Calculations on the (01-11) surface of Mo2In (P-3m1) with r2SCAN (remark: on (01−11), next to Mo) yield an adsorption energy ΔE_ads of N2 dissociated into neighboring fragments, calculated with r2SCAN of -2.16 eV. Calculations on the (100) surface plane of Fe4Pt (I4/m) with r2SCAN (remark: on (100), next to Fe and Pt) yield an adsorption energy ΔE_ads of N2 dissociated into neighboring fragments, calculated with r2SCAN of -0.34 eV. With r2SCAN, we obtain for the (100) surface plane of Pt3Ga5Ge (C2/c) (remark: on the PtGaGe side of (100), next to Ga and Ge) an adsorption energy ΔE_ads of N2 dissociated into neighboring fragments, calculated with r2SCAN of 2.52 eV. With r2SCAN, we obtain for the (113) surface plane of Ti2GaGe3 (Amm2) (remark: on the first side of (113), next to Ga, Ge and Ti) an adsorption energy ΔE_ads of N2 dissociated into neighboring fragments, calculated with r2SCAN of -1.13 eV. Calculations on the (0001) surface plane of PuNi3-type YIr3 with r2SCAN (remark: on (0001), next to Ir and Y) yield an adsorption energy ΔE_ads of N2 dissociated into neighboring fragments, calculated with r2SCAN of -1.09 eV. Calculations on the (0001) surface of Hf2Al3C4 (P63/mmc) with r2SCAN (remark: on the Al side of (0001), next to Al, C and Hf) yield an adsorption energy ΔE_ads of N2 dissociated into neighboring fragments, calculated with r2SCAN of -0.27 eV. With r2SCAN, we obtain for the (310) surface of Sr3Ag2 (P4/mbm) (remark: on (310), next to Sr) an adsorption energy ΔE_ads of N2 dissociated into neighboring fragments, calculated with r2SCAN of -1.12 eV.